Calculated properties

Compound  Space group  Functional  Principal component of the electric field gradient at the zirconium site [×10²¹ V/m²]  EFG asymmetry (Zr)  Magnitude of the Zr quadrupole coupling constant [MHz]  Highest Zr NQR frequency [MHz]
orthorhombic Ga6 Mn6 Zr1  Imm2, No. 44  r²SCAN  3.75  0.26  16.0  4.73